Calculated properties

[HSE06] Fe₂Pt₃ (Fdd2), (100) slab, 4.6 Å thick film: density of electronic states g(E) within roughly 0.2 eV on either side of the Fermi level = 0.366 states/eV per atom, spin polarization near the Fermi level = -13.03 %, maximum local spin moment = 3.671 μ_B
[GGA-PBEsol] Si3CGe2 (P3m1): density of electronic states g(E) within roughly 0.2 eV on either side of the Fermi level = 0.150 states/eV per atom
[r²SCAN] Ti₄BiN₂S (P6̄m2): density of electronic states g(E) within roughly 0.2 eV on either side of the Fermi level = 0.494 states/eV per atom
[HSE06] Ag₂SbF₈ (C2/m), (010) slab, 7.7 Å thick film: density of electronic states g(E) within roughly 0.2 eV on either side of the Fermi level = 0.163 states/eV per atom
[HSE06] Pd₂Zn₅, slab model of the (100) surface, with a thickness of about 13 Å: density of electronic states g(E) within roughly 0.2 eV on either side of the Fermi level = 0.301 states/eV per atom
[r²SCAN] Zr3As2, (001) film, about 10 Å thick, with Hf for the outermost Zr: density of electronic states g(E) within roughly 0.2 eV on either side of the Fermi level = 0.647 states/eV per atom
[GGA-PBEsol] NbMnFeAl (F4̄3m), (110) slab, 8.3 Å thick film: density of electronic states g(E) within roughly 0.2 eV on either side of the Fermi level = 0.872 states/eV per atom, spin polarization near the Fermi level = -25.30 %, maximum local spin moment = 2.714 μ_B
[r²SCAN] MgPd₂Cu (Fm3̄m), (110) slab, 8.6 Å thick film: density of electronic states g(E) within roughly 0.2 eV on either side of the Fermi level = 0.236 states/eV per atom
[HSE06] MgRuGa (Amm2): density of electronic states g(E) within roughly 0.2 eV on either side of the Fermi level = 0.262 states/eV per atom
[r²SCAN] Ta₃C₂ (R3̄c), (101̄1) slab, 6.7 Å thick film: density of electronic states g(E) within roughly 0.2 eV on either side of the Fermi level = 0.575 states/eV per atom
[GGA-PBEsol] Ag₄Sn (I4/m): density of electronic states g(E) within roughly 0.2 eV on either side of the Fermi level = 0.259 states/eV per atom
[HSE06] ScAu₃ (Pmmn), (001) slab, 14.9 Å thick film: density of electronic states g(E) within roughly 0.2 eV on either side of the Fermi level = 0.314 states/eV per atom
[vdW-DF2] VFePtPd (I4̄m2) (remark: doubtful): density of electronic states g(E) within roughly 0.2 eV on either side of the Fermi level = 0.890 states/eV per atom, Fermi velocity averaged over the Fermi surface = 2.565 10⁵ m/s, spin polarization near the Fermi level = -65.74 %, maximum local spin moment = 2.590 μ_B
[LDA] Hf₄RuZn₃ (P4/mmm), (110) slab, 11.5 Å thick film: density of electronic states g(E) within roughly 0.2 eV on either side of the Fermi level = 0.718 states/eV per atom
[r²SCAN] Pt₃Ag₇ (Pmm2): density of electronic states g(E) within roughly 0.2 eV on either side of the Fermi level = 0.473 states/eV per atom
[GGA-PBEsol] Pd3NiCu2 (P4/mmm), (110) surface, 6.2 Å film: density of electronic states g(E) within roughly 0.2 eV on either side of the Fermi level = 0.981 states/eV per atom, spin polarization near the Fermi level = -61.52 %, maximum local spin moment = 0.997 μ_B